Calculated properties

- an O vacancy near the interface of SiO2 on the polar faces of 4H-SiC (model 3), 3.8 Å into the amorphous SiO2 from interface 1, the Si face, (0001), of 4H-SiC against SiO2, at a site bonded to 2 Si: r2SCAN (remark: one site in one model; includes a wider rearrangement of the stack; the carrier is trapped on other atoms nearby; its rebonding leaves an atom further out short of a bond; not converged with the cell's size; the same calculation in HSE06 missed its lab check) U_eff = E(q+1) + E(q−1) − 2E(q) at q = +1 -0.97 eV